Computed values

According to r2SCAN, Cs2AlGaC4O12 (space group P-1) (+2% uniaxial strain along [100], other dimensions held) has a median energy of optical excitations of 13.12 eV, a total energy per atom referenced to zero strain of 2.194 meV/atom and a uniaxial stress (+ tensile, − compressive) of 3.020 GPa.
At the r2SCAN level, LaSO (space group Cmce) shows a median energy of optical excitations of 7.303 eV.
According to r2SCAN, MgK$_2$Cl$_2$I$_2$ (space group I4/mmm) (at 0.5 GPa) has a median energy of optical excitations of 8.677 eV.
At the r2SCAN level, cubic inverse perovskite Ca$_3$GeO (remark: doubtful) shows a median energy of optical excitations of 2.334 eV.
At the r2SCAN level, InAgTe$_2$ (space group Pmc2$_1$) shows a median energy of optical excitations of 3.844 eV and an energy relative to the Pna21 ordering of 4.059 meV/atom.
At the PBEsol level, Li3LaAs2 (space group P-3m1) shows a median energy of optical excitations of 2.721 eV.
At the LDA level, AuGaSe2 (space group P42/m) (remark: doubtful: it relaxed to a cell whose proportions differ from the given one's by over 8%) shows a median energy of optical excitations of 4.668 eV.
According to r2SCAN, CsIF$_6$ (space group R$\bar{3}$m) has a median energy of optical excitations of 8.685 eV.
According to G0W0+BSE, rhombohedral double perovskite TaBiBa$_2$O$_6$ (at 2 GPa) has a median energy of optical excitations of 6.246 eV.
According to r2SCAN, chalcopyrite AlCuS$_2$ (biaxial ε$_∥$ = +2%, (110) plane) has a median energy of optical excitations of 6.760 eV, a total energy per atom referenced to zero strain of 7.097 meV/atom and an average in-plane stress (tensile positive) of 3.159 GPa.
At the mBJ level, BiSrO$_3$ (space group P2$_1$/c) (biaxial ε$_∥$ = +1.5%, (010) plane) shows a median energy of optical excitations of 4.223 eV.
According to MN15-L, ordered Sc$_{0.125}$Al$_{0.75}$Ga$_{0.125}$N (space group P3m1) (+3.6% strain applied along the [0001] axis) has a median energy of optical excitations of 8.642 eV.
At the SCAN level, TeS$_2$ (space group P4$_1$2$_1$2) shows a median energy of optical excitations of 3.099 eV.
At the r2SCAN level, GaY$_3$O$_6$ (space group Cmc2$_1$) (at 5 GPa) shows a median energy of optical excitations of 9.939 eV.
At the SCAN level, Ag$_6$Si$_2$O$_7$ (space group P2/c) (remark: doubtful: the cell may not be fully relaxed) shows a median energy of optical excitations of 5.705 eV.
According to rev-vdW-DF2, HfOI$_2$ (space group R3m) (at 1.5 GPa) has a median energy of optical excitations of 4.521 eV.
At the r2SCAN level, ZrSeTe (space group I212121) (-0.5% uniaxial strain along [010]) shows a median energy of optical excitations of 3.827 eV.
According to HSE06+BSE, BiCd$_2$SbO$_6$ (space group R$\bar{3}$) has a median energy of optical excitations of 6.093 eV.
According to PBEsol, pyrochlore Bi2Sn2O7 (space group Fd-3m) (+1% uniaxial strain along [110]) has a median energy of optical excitations of 5.894 eV, a total energy per atom referenced to zero strain of 0.706 meV/atom and a uniaxial stress (+ tensile, − compressive) of 1.894 GPa.
At the mBJ level, Ta$_3$Ba$_4$LiO$_{12}$ (space group Im$\bar{3}$m) shows a median energy of optical excitations of 9.624 eV.
At the PBEsol level, ZrCu$_3$LiTe$_4$ (space group P$\bar{4}$3m) (+2.4% [001]/[110] shear strain) shows a median energy of optical excitations of 3.670 eV, a total energy per atom referenced to zero strain of 0.647 meV/atom and a shear stress component of 0.339 GPa.
According to TASK, CsClF$_6$ (space group R$\bar{3}$m) has a median energy of optical excitations of 8.436 eV.
According to MS2, AlScLa$_2$O$_6$ (space group R$\bar{3}$) has a median energy of optical excitations of 8.639 eV.
At the PBEsol level, ScYO$_3$ (space group Pnma) (+0.5% strain applied along the [100] axis) shows a median energy of optical excitations of 8.127 eV, a total energy per atom referenced to zero strain of 0.217 meV/atom and a uniaxial stress (+ tensile, − compressive) of 1.289 GPa.
At the HSE06+BSE level, SnTe (space group P6$_3$/mmc) (input structure: wurtzite (B4)) shows a median energy of optical excitations of 1.781 eV.
According to SCAN, WO$_3$ (space group P6$_3$22) has a median energy of optical excitations of 4.329 eV.
At the r2SCAN level, tetragonal InTe shows a median energy of optical excitations of 3.224 eV.
According to r2SCAN, AuTlI4 (space group C2/m) (at 2 GPa) has a median energy of optical excitations of 1.904 eV.
According to r2SCAN, α-PbO2-type SnO$_2$ has a median energy of optical excitations of 9.633 eV.
According to r2SCAN, BaBi2HfO6 (space group R3) has a median energy of optical excitations of 6.560 eV.
At the PBEsol+D3(BJ) level, SrCuSeF (space group P4/nmm) shows a median energy of optical excitations of 5.389 eV.
At the PBEsol level, ordered NaTa$_{0.25}$Nb$_{0.75}$N$_2$ (space group P$\bar{4}$) shows a median energy of optical excitations of 4.925 eV.